Simulation summary

Calculations on a pair made of carbon substituting for oxygen and lutetium substituting for hafnium in baddeleyite-type hafnium dioxide (charge 0, spin 1/2, on the O site with 3 Hf at a mean 2.08 Å, about C1 symmetry, nucleus: O with 1 C at 1.47 Å and 3 Hf at 2.21 to 2.22 Å, 1.47 Å from the atom with the most spin) with HSE06 yield a site-projected net spin of p character (PAW sphere) of 0.040 electrons.

Calculations on arsenic substituting for germanium in rutile germanium oxide (charge 0, spin 1/2, about D2h symmetry, nucleus: O with 2 Ge at 1.87 Å and 1 As at 1.95 Å, 1.95 Å from the atom with the most spin, mean of 2 alike) with HSE06 (remark: this charge is never the stable one) yield a site-projected net spin of p character (PAW sphere) of 0.052 electrons.

Calculations on a pair made of fluorine substituting for oxygen and magnesium substituting for aluminum in α-aluminium oxide (R-3c, #167) (charge -1, spin 1/2, about C1 symmetry, nucleus: O with 4 Al at 1.85 to 1.98 Å, 1.87 Å from the atom with the most spin) with HSE06 (remark: this charge is never the stable one) yield a site-projected net spin of p character (PAW sphere) of 0.022 electrons.

With HSE06, we obtain for manganese substituting for silicon in sinoite (disilicon dinitride oxide) (charge -1, spin 2, about C1 symmetry, nucleus: N with 2 Si at 1.67 Å and 1 Mn at 1.96 Å, 1.96 Å from the atom with the most spin) a site-projected net spin of p character (PAW sphere) of 0.028 electrons.

With HSE06, we obtain for bismuth substituting for yttrium in cubic yttrium(III) oxide (Ia-3, #206) (charge -3, spin 1/2, on the Y site with 6 O at a mean 2.28 Å, about C1 symmetry, nucleus: O with 3 Y at 2.20 to 2.26 Å and 1 Bi at 2.36 Å, 2.36 Å from the atom with the most spin) (remark: this charge is never the stable one) a site-projected net spin of p character (PAW sphere) of 0.033 electrons.

With HSE06, we obtain for Li on Zn's site next to Li on Zn's site in wurtzite ZnO (P63mc) (charge -1, spin 1/2, about C1 symmetry, nucleus: O with 2 Zn at 1.98 to 1.99 Å and 1 Li at 2.04 Å, with the most spin) a site-projected net spin of p character (PAW sphere) of 0.685 electrons.

Calculations on a pair made of magnesium substituting for aluminum and zinc substituting for aluminum in aluminum nitride (charge -1, spin 1/2, about Cs symmetry, nucleus: N with 2 Al at 1.86 Å, 1 Mg at 2.05 Å and 1 Zn at 2.11 Å, with the most spin) with HSE06 yield a site-projected net spin of p character (PAW sphere) of 0.424 electrons.

Calculations on nickel substituting for boron in zinc-blende boron nitride (charge +1, spin 1, about Cs symmetry, nucleus: N with 4 B at 1.55 to 1.57 Å, 3.97 Å from the atom with the most spin, mean of 2 alike) with HSE06 yield a site-projected net spin of p character (PAW sphere) of 0.015 electrons.